α-Al2O3 in R-3c, N atom occupying an O lattice site (N_O), 1 out of 24 / SevenNet-0+D3(BJ) (machine-learned potential) / substitution energy: 5.36 eV
WSeTe in P63mc, sheet, 2 ML / DFT (PBE) / calculated band gap: 0.85 eV
SnSi2Ge3 in P3m1, neutral Ge vacancy (next to 1 Si and 3 Sn), 24-atom cell / DFT (PBEsol) / mean outward shift of the defect site's first shell of neighbours: -0.365 Å / largest shift of a host atom: 0.415 Å
B2 CoGa in Pm-3m, (110) surface, 10.2 Å film / MS2 (remark: doubtful: it includes the strain energy of another functional's geometry) / surface energy: 1.86 J/m2
SrCaAu4O8 in I-4, neutral O vacancy (V_O) (site 1 of 2), vs. pure elements, 28 atoms/cell / DFT (PBEsol) / defect formation energy: 2.21 eV
Cd2SeTe in P3m1, (11-20) surface plane, 4.5-Å-thick slab / PET-OMat-S (machine-learned potential) / surface energy: 0.15 J/m2
NbIrSi in Pnma, (001) surface, 3.6 Å film / DFT-LDA (remark: doubtful: it includes the strain energy of another functional's geometry) / surface energy: 3.04 J/m2
GeBiSbTe4 in R3m, sheet, 2 layers / r2SCAN+rVV10 (remark: doubtful) / electron affinity: 5.23 eV
LiSiNO in Pca21, (100) surface, 13.0 Å film / DFT (PBEsol) / mean distance to the nearest neighbour: 1.701 Å / distance between the film's outermost nuclei: 11.44 Å / shortest distance between two atoms: 1.581 Å
ZrN in P63/mmc, (10-10) surface plane, 5.5-Å-thick slab / DFT (PBE) / work function: 3.91 eV; vs measured: ZrN (Fm-3m): work function = 3.9 eV
TiTaGeSi3 in C2 / PET-OMAD-S (machine-learned potential) / bulk modulus: 153 GPa
Ba2SrSi6 in C2/m, (010) surface plane, 6.0-Å-thick slab / DFT (PBEsol) / surface energy: 0.72 J/m2
Ru3Rh in Cmcm, (001) surface, 8.6 Å film / DFT-LDA (remark: doubtful: it includes the strain energy of another functional's geometry) / surface energy: 3.04 J/m2
AlN in F-43m, (110) surface plane, 18.5-Å-thick slab / DFT-LDA / electron affinity: 3.09 eV; vs measured: AlN (P63mc): electron affinity = 1.9 eV
Al3PAs2 in P3m1 / HSE06+D3(BJ) / calculated widest gap near the Fermi level: 2.093 eV / calculated gap between filled and empty levels: 2.093 eV
Ga2AlP2As in Imm2, (010) surface plane, 7.8-Å-thick slab / r2SCAN meta-GGA / electron affinity: 4.19 eV